Compound & Symmetry & Method & Remark & Mixing energy relative to In$_2$Al$_3$P$_5$ and In$_2$Al$_3$As$_5$ in the Imm2 structure [meV atom⁻¹] \\
\hline
Al$_3$In$_2$As$_4$P & Imm2, No. 44 & r2SCAN & doubtful: it includes the strain energy of another functional's geometry & 0.885 \\